Q: What does DFT-LDA give for NSeTi3 in No. 63 (remark: doubtful: it includes the strain energy of another functional's geometry)?
A: The heat of formation is -1.51 eV per atom.

Q: What does DFT (r2SCAN) give for La5Sn6Zn6Zr in No. 162 (middle pair)?
A: The a is 7.848 Å, the lattice parameter c is 17.00 Å and the shortest Zr–Zr distance is 4.531 Å.

Task: estimate the HSE12s result for the (11-20) facet of CoCuSn2 in No. 187 (10.0 Å film).
Answer: total magnetic moment per atom 0.47 Bohr magnetons per atom

Q: What does r²SCAN+rVV10 give for a sheet of ZrS2?
A: The electron affinity is 5.26 eV.

Q: What does DFT (PBEsol) give for a (100) slab of CuO6RhSr2 (about 10 Å thick, with S for the outermost O)?
A: The total magnetic moment per atom is 0.10 Bohr magnetons per atom.

Q: What does DFT (r2SCAN) give for the (110) facet of H3MgNi2 in No. 64 (8.0 Å film)?
A: The slab thickness d between the centres of the outermost atoms is 7.301 Å and the closest atom–atom distance is 1.574 Å.

Task: estimate the r²SCAN+D3(BJ) result for a Se(S) center in PS2Zr2 in No. 166 (1 in 14).
Answer: substitutional energy 0.40 eV

Q: What does DFT (r2SCAN) give for a neutral Mn(Pt) center (5-fold site) in Ba2MnPt3Sn4 in No. 115 (30-atom cell)?
A: The average outward displacement of the defect's nearest neighbors is 0.051 Å and the maximum change in position of a host atom is 0.313 Å.

Q: What does hybrid DFT (HSE06) give for the (10-10) facet of Fr2I6Th in No. 164 (14.5 Å film)?
A: The γ_surf is 0.05 J m-2.

Q: What does rev-vdW-DF2 give for a two-dimensional structure of B2C8N8Zn in No. 164 (2 layers)?
A: The electron affinity is 5.13 eV.

Q: What does PET-OMAD-S (machine-learned potential) give for the (001) facet of In3Pt2Y2 in No. 12 (13.6 Å film)?
A: The γ_surf is 1.10 J m-2.

Task: estimate the DFT (r2SCAN) result for CuGaO6Si2 in No. 146.
Answer: a 4.748 Å and lattice parameter c 13.63 Å

Task: estimate the hybrid DFT (HSE06) result for a neutral Ta vacancy in TaNbNi in Fmmm (36-atom cell, from the pure elements) (remark: doubtful: it includes the strain energy of another functional's geometry).
Answer: defect formation enthalpy ΔHf 3.57 eV

Q: What does DFT (r2SCAN) give for Al3As6BGa2 in No. 6?
A: The a is 6.791 Å, the b is 3.908 Å and the lattice parameter c is 9.603 Å.

Task: estimate the DFT-LDA result for a neutral P(In) center in Al4As4InP in No. 44 (50-atom cell).
Answer: computed width of the largest electronic gap close to EF 0.599 eV and computed E_gap (HOMO-LUMO) 0.388 eV

Q: What does hybrid DFT (HSE06) give for a neutral Al(Sc) center (site 2 of 2) in Al2InN6Sc3 in No. 164 (48-atom cell, from the pure elements) (remark: doubtful: it includes the strain energy of another functional's geometry)?
A: The defect formation enthalpy ΔHf is 2.10 eV.

Q: What does DFT (r2SCAN) give for a Nb(Zr) center (8-fold site) in MnSb3Zr5 in No. 193 (1 in 20)?
A: The substitutional energy is 0.85 eV.

Q: What does rev-vdW-DF2 give for the (110) facet of SiW in No. 129 (11.2 Å film)?
A: The WF is 4.75 eV.

Q: What does DFT-LDA give for BrCl3Nb in No. 12?
A: The Hill shear modulus is 14.66 GPa, the Young's modulus E in the Hill approximation is 38.35 GPa and the ν_VRH is 0.308.

Task: estimate the DFT (r2SCAN) result for a Pt(Ru) center (site 5 of 5) in IrRu in No. 8 (1 in 15).
Answer: substitutional energy 0.40 eV

Q: What does PBEsol+D3 give for a neutral Li(i) center in M-carbon (C) (32-atom cell)?
A: The net spin magnetisation per cell is 0.999 μB and the max. atomic spin moment ms is 0.264 μB.

Task: estimate the DFT (r2SCAN) result for the (10-10) facet of Cs3CuRb2Sb2 in No. 166 (9.0 Å film) (remark: doubtful: the cells may differ in a second way, such as a distortion that only some of them made, so their differences needn't come from the stated change).
Answer: γ_surf 0.32 J m-2

Task: estimate the PET-OMat-S (machine-learned potential) result for Ag2Ba2Se5Th in No. 12.
Answer: lowest optical phonon frequency at Γ (imaginary shown as negative) 35.93 cm-1

Task: estimate the DFT (PBEsol) result for NbMo4 in I4/m.
Answer: mean atomic volume 15.7 Å^3/atom

Task: estimate the DFT (r2SCAN) result for the (11-20) facet of C2Nb4PSn in No. 187 (4.9 Å film).
Answer: computed electronic band gap 0.00 eV

Q: What does DFT (PBEsol) give for a neutral P vacancy (next to 4 B) in Al2B4N3P3 in C222 (48-atom cell)?
A: The computed E_gap (HOMO-LUMO) is 0.000 eV.

Task: estimate the SCAN+rVV10 result for the (11-20) facet of GeTe2Y3 in No. 164 (8.5 Å film) (remark: doubtful: it includes the strain energy of another functional's geometry).
Answer: γ_surf 1.18 J m-2

Task: estimate the MACE-MPA-0 (machine-learned potential) result for Al2As2Ga3Sb3 in No. 119.
Answer: heat of formation -0.24 eV per atom

Task: estimate the hybrid DFT (HSE06) result for a neutral H interstitial in SrRh4Ga6 in P-6m2 (33-atom cell, from the pure elements) (remark: doubtful: it includes the strain energy of another functional's geometry).
Answer: defect formation enthalpy ΔHf -0.07 eV

Q: What does HISS give for In3La10Sb3 in No. 189?
A: The mean density of states in a window of roughly ±0.4 eV centred on EF is 0.803 states/eV per atom.

Q: What does DFT (PBEsol) give for Ba2La4As3N2 in I4/mmm?
A: The mean density of states in a window of roughly ±0.4 eV centred on EF is 0.265 states/eV per atom, the Hill shear modulus is 28.12 GPa, the Young's modulus E in the Hill approximation is 72.66 GPa, the elastic constant C11 is 111.1 GPa, the elastic constant C12 is 54.54 GPa and the elastic constant C13 is 27.44 GPa.

Task: estimate the DFT-LDA result for the (100) facet of CdCs2GeTe4 in No. 121 (18.0 Å film).
Answer: computed electronic band gap 0.96 eV